Simulation summary

Task: estimate the r2SCAN meta-GGA result for CoNiBeSi (P4/nmm).
Answer: volume per atom 9.7 Å^3/atom

Q: What does HSE06 hybrid DFT give for RbPd2Se3 (R-3m)?
A: The calculated minimum direct band gap is 1.31 eV.